| Formula | Space group | Method | Result |
|---|---|---|---|
| Co$_{3}$Ni$_{2}$Cu$_{2}$ | C2/m, no. 12 | GGA-PBEsol | energy of formation 0.06 eV per atom |
| ZrRuFeGe | F$\bar{4}$3m, no. 216 | r²SCAN | hole mass (harmonic mean over directions) 0.206 m_e; median energy of the optical transitions 2.529 eV |